Computed values

| Crystal | Space group | Case | Theory | Remark | Result |
|---|---|---|---|---|---|
| copper | Fm-3m | unsupported nanowire of diameter 0.57 nm with its axis along [111], made, 14-atom repeat unit | PBEsol on rescaled r2SCAN geometries | - | density of states at the Fermi level 0.478 states/(eV atom) |
| tungsten | Im-3m | N atoms randomly occupying interstitial sites, 12.0 defects per 100 lattice sites | LDA on PBEsol geometries | - | density of states at the Fermi level 0.55 states/(eV atom) |
| TiSi2 | Fddd | free-standing 1.07 nm thick (001) film, with a the shortest axis and c the longest, 5 atomic layers, with 5.1 N atoms/nm² adsorbed in an ordered layer on the top face | PBEsol on rescaled r2SCAN geometries | - | density of states at the Fermi level (per atom of the conductor) 0.442 states/(eV atom) |
| NiSi | Pnma | free-standing 1.5 nm diameter [100] nanowire, 76 atoms per repeat, as Ni38Si38 | PBEsol on rescaled r2SCAN geometries | - | density of states at the Fermi level 0.235 states/(eV atom) |
| nickel monoaluminide | Pm-3m | freestanding 0.61 nm thick membrane with (110) surface orientation, made, 3 layers of atoms, upper face decorated with ordered hydrogen adatoms at an areal density of 8.6 nm⁻² | r2SCAN | - | density of states at the Fermi level (per atom of the conductor) 0.478 states/(eV atom) |
| iridium | Fm-3m | unsupported nanowire of diameter 0.43 nm with its axis along [100], made, 4-atom repeat unit | RPBE on rescaled r2SCAN geometries | - | density of states at the Fermi level 1.45 states/(eV atom) |
| Mo2N | I41/amd | randomly placed H atoms on N sites, 3.1 per 100 lattice sites, or 9% of the N sites | LDA on PBEsol geometries | the perfect host distorts too; even the perfect host changes shape in PBEsol, so it may not keep this structure | density of states at the Fermi level 0.56 states/(eV atom) |
| Al3Sc | Pm-3m | free-standing 1.02 nm thick (100) film, 5 atomic layers, both faces Al-terminated, with 6 O atoms/nm² adsorbed in an ordered layer on the top face | RPBE on rescaled r2SCAN geometries | - | density of states at the Fermi level (per atom of the conductor) 0.302 states/(eV atom) |
| copper dialuminide | I4/mcm | freestanding 3.11 nm thick membrane with (110) surface orientation, made, 29-layer slab, Al-terminated on both sides, outermost Al–Al interlayer spacing 1.35 Å before relaxation | PBEsol on rescaled r2SCAN geometries | - | density of states at the Fermi level 0.360 states/(eV atom) |
| molybdenum disilicide | I4/mmm | unsupported nanowire of diameter 1.06 nm with its axis along [100], made, Mo$_7$Si$_{14}$ per period, 21 atoms in total | PBEsol + non-self-consistent spin-orbit coupling on rescaled r2SCAN geometries | functionals differ widely on its moments; its moments gain little, and may vanish with more k-points | density of states at the Fermi level 0.484 states/(eV atom) |
| molybdenum phosphide | P-6m2 | unsupported nanowire of diameter 0.81 nm with its axis along [10-10], made, Mo$_{10}$P$_{10}$ per period, 20 atoms in total | r2SCAN | partly reconstructed from the ideal cut; another spin state competes | density of states at the Fermi level (broadened, with the Fermi level inside its gap) 0.231 states/(eV atom) |
| Al$_3$Ir intermetallic | P6$_3$/mmc | anti-site disordering, S$_{LRO}$ = 0.75, versus 1 for the ordered crystal and 0 for random site occupancy | r2SCAN on PBEsol geometries | the perfect host distorts too; the lattice partly rebuilt itself on relaxing | density of states at the Fermi level 0.22 states/(eV atom); energy above the perfect crystal 0.142 eV/atom |